Ca3N2 [P-3m1, no. 164] by PET-MAD-S 1.6 (machine-learned potential) -> energy of formation -0.88 eV/atom; vs measured: Ca3N2 (hexagonal): formation enthalpy = -432 kJ/mol, or -0.895 eV/atom
RbCrI3 [C2/m], (100) surface, 13.6 Å film by DFT-PBEsol -> net moment 0.80 μB/atom